DFT results

hexagonal GaN, nitrogen vacancy (VN), charge 0, spin 1/2, about Cs symmetry, nucleus: Ga with 4 N at 1.94 to 1.95 Å, 5.57 Å from the atom with the most spin, mean of 4 alike
functional: HSE06 hybrid DFT
remark: the sign means little, as η is near 1
CQ(⁶⁹Ga): -2.01 MHz
EFG asymmetry (Vxx − Vyy)/Vzz: 0.93

beta-Ga2O3 in C2/m, no. 12, chromium-on-gallium substitution (CrGa), charge 0, spin 3/2, on the Ga site with 6 O at a mean 2.00 Å, about Cs symmetry, nucleus: Ga with 4 O at 1.83 to 1.87 Å, 3.41 Å from the atom with the most spin, mean of 2 alike
functional: r²SCAN on HSE06 geometries
CQ(⁶⁹Ga): 14.9 MHz
spin density integrated over the atom's Voronoi cell: 0.002 electrons

monoclinic InGaZnO4 in P2/m, no. 10, complex formed by an aluminum-on-zinc substitution and an indium vacancy (AlZn–VIn), Ga and Zn ordered in rows, charge -1, spin 1/2, on the In site with 6 O at a mean 2.19 Å, about Cs symmetry, nucleus: Ga with 5 O at 1.85 to 2.16 Å, 4.63 Å from the atom with the most spin, mean of 2 alike
functional: DD-PBE0 on HSE06 geometries
CQ(⁶⁹Ga): -16.5 MHz
spin density integrated over the atom's Voronoi cell: 0.000 electrons